First-principles data

Calculations on antipolar orthorhombic (Pbca) ZrO2 with Ge on 6.25% of the cation sites (clamped to the polar phase's (001) plane at +3% biaxial strain, in its own lowest orientation, one quasi-random Zr30Ge2O64 cell) with r2SCAN+rVV10 yield an ECN(Ge) of 4.8, a mean interatomic distance from Ge to its bonded neighbors of 1.896 Å, an ECN(Zr) of 6.6, a mean interatomic distance from Zr to its bonded neighbors of 2.165 Å, an ECN(O) of 3.2 and a mean interatomic distance from O to its bonded neighbors of 2.138 Å.